Computed values

MgY3Pd2CuAl2 (space group Amm2, orthorhombic), neutral point defect Cu(Pd), vs. pure elements, 36 atoms/cell by PET-OMat-S (machine-learned potential) → defect formation energy 1.36 eV
gold gallium selenide AuGaSe2 (space group P4_2/m, tetragonal), neutral point defect V(Se), vs. pure elements, 32 atoms/cell by MACE-MPA-0 (machine-learned potential) → defect formation energy 1.66 eV
La2AgIr3Ge4 (space group C222), neutral Ge-on-Ir antisite (4-fold site), 30-atom cell, from the pure elements by vdW-DF-C09 (remark: doubtful: it includes the strain energy of another functional's geometry) → defect formation energy -0.15 eV
intermetallic ScHfZr2 (space group P4/mmm, tetragonal), neutral point defect Zr(Hf), vs. pure elements, 32 atoms/cell by MACE-MPA-0 (machine-learned potential) → defect formation energy -0.06 eV
ZrSn4S2Se8 (space group P3m1, trigonal), neutral point defect V(Sn) (site 4 of 4), vs. pure elements, 45 atoms/cell by LAK (remark: doubtful: it includes the strain energy of another functional's geometry) → defect formation energy 5.71 eV
barium thallium niobium oxide Ba2TlNbO6 (space group R-3, rhombohedral), neutral point defect V(Nb), vs. pure elements, 40 atoms/cell by r2SCAN → defect formation energy 17.72 eV
BaIrRhO6 (space group P312), neutral Rh interstitial, 27-atom cell, from the pure elements by r2SCAN (remark: doubtful: two programs disagree under PBEsol) → defect formation energy -1.23 eV
magnesium platinum antimonide Mg2Pt5Sb (space group Pbam, orthorhombic), neutral point defect He(i), vs. pure elements, 32 atoms/cell by r2SCAN+SOC (remark: doubtful: it includes the strain energy of another functional's geometry) → defect formation energy 3.27 eV
vanadium nickel silicide VNi6Si (space group P4/mmm, tetragonal), neutral point defect v(V), vs. pure elements, 32 atoms/cell by PBEsol → defect formation energy 1.93 eV
intermetallic ScHfCu (space group I4mm, tetragonal), neutral point defect V(Cu), vs. pure elements, 27 atoms/cell by PBEsol → defect formation energy 1.05 eV
nickel cobalt telluride NiCo2Te4 (space group I4_1/amd, tetragonal), neutral point defect Ni(Co), vs. pure elements, 28 atoms/cell by r2SCAN → defect formation energy -0.23 eV
scandium indium nitride Sc6In2N (space group Fm-3m, cubic), neutral point defect Kr(i), vs. pure elements, 36 atoms/cell by PBEsol → defect formation energy 5.50 eV